Crystal; Symmetry; Case; Method; Remark; Result
dititanium nitride; P4₂/mnm; Ir in solid solution, Δμi ≤ 0 and vacancy E_f ≥ 0 as the only bounds on the rich limits, no limits from other compounds; optB86b-vdW on r2SCAN geometries; "not checked against measurements; a lower, disordered structure isn't counted; this route is in doubt"; "equilibrium Ea for interstitial diffusion from the ground-state site, Ti-rich 2.02 eV; equilibrium Ea for interstitial diffusion from the ground-state site, N-rich 4.20 eV"
α-cristobalite SiO₂(101) with a single-silanol density of 4.9 nm⁻²; -; "reaction Y-O-H* + ZnEt2 → Y-O-ZnEt* + C2H6 (next cycle's ligand exchange; following O-H* + YCp3 → O-Y(C5H5)2* + CpH and then O-Y(C5H5)2* + H2O → O-Y(C5H5)(OH)* + CpH and then O-Y(C5H5)(OH)* + H2O → O-Y(OH)2* + CpH; the grafted Y is bonded to three O and one OH of the surface), cell area 1.63 nm²"; transition-state theory on r2SCAN+rVV10; "this method missed its lab check on barriers; a surface group had already gained or lost an atom, unlike in the equation; the reference surface relaxed to a lower form; the starting fragment isn't quite the equation's"; log10(k/s⁻¹) from the adsorbed state at 400 °C 3.8